DFT results

compound, case, method, remark, result
bare Cu(111) surface, "reaction HfI4 → HfI3* + I* at a full inhibitor layer of acetic acid (bound by AcOH → C2H3O2* + ½ H2; 6.7 per nm²), less one molecule per cell,, 1.48 nm² periodic slab, gas held at 10 Pa", transition-state theory on rev-vdW-DF2//r2SCAN+rVV10, "not checked against measurements; from a constrained structure, not a true saddle; the inhibitors move aside, over an unknown barrier; the top may be a constrained point on the way into the layer; with estimated vibrations", log10 of the rate constant from the adsorbed state in s⁻¹ at 250 °C 5.3; log10 of the back-reaction rate constant in s⁻¹ at 250 °C -12.0; log10 of the reactive sticking coefficient at 250 °C -8.0
amorphous HfO2 surface with an OH density of 6.7 nm⁻², "reaction O-H* + HfCpCl3 → O-HfCl3* + CpH (HfCpCl3 = trichloro(cyclopentadienyl)hafnium) at a full inhibitor layer of acetylacetone (enol) (bound by Hacac + OH* → C5H7O2* + H2O; 3.3 per nm²), 1.19 nm² periodic slab, gas held at 10 Pa", transition-state theory on rev-vdW-DF2//r2SCAN+rVV10, "not checked against measurements; a surface atom is drawn up, over an unknown barrier; an unconfirmed saddle; one patch of a glass that a learned potential made; with estimated vibrations", log10 of the rate constant from the adsorbed state in s⁻¹ at 250 °C -8.5
amorphous SiO2 surface with an OH density of 4.1 nm⁻², "reaction Mo(MeCp)(CO)2(NO) → Mo(MeCp)(CO)(NO)* + CO (Mo(MeCp)(CO)2(NO) = dicarbonyl(methylcyclopentadienyl)(nitrosyl)molybdenum) at a full inhibitor layer of acetic acid (bound by AcOH + OH* → C2H3O2* + H2O; 3.4 per nm²), less one molecule per cell,, 1.45 nm² periodic slab, gas held at 10 Pa", transition-state theory on HSE06-D3(BJ)//r2SCAN+rVV10, not checked against measurements; an unconfirmed saddle; one patch of a glass that a learned potential made; the slab has a lower form; with estimated vibrations, log10 of the rate constant from the adsorbed state in s⁻¹ at 250 °C -5.5
bare W(110) surface, "reaction Hf(MeCp)2Me2 → Hf(MeCp)Me2* + MeCp* (Hf(MeCp)2Me2 = dimethylbis(methylcyclopentadienyl)hafnium) at a full inhibitor layer of aniline (bound by aniline → C6H6N* + ½ H2; 2.7 per nm²), 1.48 nm² periodic slab, gas held at 10 Pa", transition-state theory on rev-vdW-DF2//r2SCAN+rVV10, "not checked against measurements; from a constrained structure, not a true saddle; the inhibitors move aside, over an unknown barrier; with estimated vibrations", log10 of the rate constant from the adsorbed state in s⁻¹ at 250 °C -42.2
bare Ru(0001) surface, "reaction Al(iBu)3 → Al(iBu)2* + iBu* (Al(iBu)3 = triisobutylaluminium) at a full inhibitor layer of butanethiol (bound by BuSH → C4H9S* + ½ H2; 5.7 per nm²), less one molecule per cell,, 1.57 nm² periodic slab, gas held at 10 Pa", transition-state theory on rev-vdW-DF2//r2SCAN+rVV10, "not checked against measurements; from a constrained structure, not a true saddle; with estimated vibrations", log10 of the rate constant from the adsorbed state in s⁻¹ at 250 °C -28.4